Computed values

| Compound | System | Theory | Remark | Result |
|---|---|---|---|---|
| amorphous InZnO_x (In/Zn = 5/1) | In atom (bonded to 4 O; to 5 O without the defect; 2.82 Å from the defect) at an O vacancy (charge 0; the missing O was bonded to 3 In; nearest metals In at 2.3 Å, In at 2.3 Å, In at 2.4 Å, In at 2.8 Å and In at 3.2 Å) | HSE06 on r2SCAN geometries | such values missed their lab check, which had only other elements; a learned potential made the glass | ¹¹⁵In C_Q 344 MHz |
| amorphous In-Ga-Zn oxide (In:Ga:Zn = 3:2:1) | In atom (bonded to 5 O; to 6 O without the defect; 3.84 Å from the defect) at interstitial H (charge -1; as a hydroxyl; nearest metals In at 2.6 Å, Ga at 2.6 Å, In at 2.6 Å, In at 2.6 Å and Ga at 2.9 Å) | r²SCAN | such values missed their lab check, which had only other elements; a learned potential made the glass; it may ionize in a larger cell; metals trap two of the electrons, and in HSE06 such forms are almost never as stable as charge +1 | ¹¹⁵In C_Q 278 MHz; asymmetry parameter η of the electric field gradient tensor 0.40 |
| amorphous In-Ga oxide (In:Ga = 1:1) | In atom (bonded to 5 O; 3.07 Å from the defect) (the higher in coupling of 2 such) at interstitial H (charge -1; as H on metal; nearest metals Ga at 1.7 Å, Ga at 2.0 Å, In at 3.1 Å, In at 3.1 Å and In at 3.3 Å) | r²SCAN | such values missed their lab check, which had only other elements; a learned potential made the glass; usually not the lowest form at this charge | ¹¹⁵In C_Q 183 MHz; asymmetry parameter η of the electric field gradient tensor 0.71 |
| amorphous In-Ga-Zn-O (In:Ga:Zn = 4:1:1) | In atom (bonded to 5 O; 3.96 Å from the defect) at interstitial H (charge -1; as H on metal; nearest metals Ga at 1.6 Å, Zn at 1.8 Å, In at 2.5 Å, Zn at 2.7 Å and Ga at 3.1 Å) | HSE06 on r2SCAN geometries | such values missed their lab check, which had only other elements; a learned potential made the glass; usually not the lowest form at this charge; includes a lasting rearrangement of the glass | ¹¹⁵In C_Q 263 MHz |
| amorphous In-Ga-Zn-O (In:Ga:Zn = 10:1:1) | In atom (bonded to 6 O; 3.84 Å from the defect) at an O vacancy holding one H (charge +1; as H on metal; the missing O was bonded to 3 In and 1 Zn; nearest metals In at 2.2 Å, In at 2.3 Å, Zn at 2.7 Å, In at 2.7 Å and Zn at 3.6 Å) | LAK on r2SCAN geometries | such values missed their lab check, which had only other elements; a learned potential made the glass | ¹¹⁵In C_Q -132 MHz |
| amorphous InZnO_x (In/Zn = 2/1) | In atom (bonded to 6 O; 3.86 Å from the defect) at an O vacancy (charge 0; the missing O was bonded to 1 In and 3 Zn; nearest metals Zn at 1.9 Å, In at 2.2 Å, Zn at 2.3 Å, Zn at 2.3 Å and In at 3.3 Å) | LAK on r2SCAN geometries | such values missed their lab check, which had only other elements; a learned potential made the glass; includes a lasting rearrangement of the glass | ¹¹⁵In C_Q 269 MHz |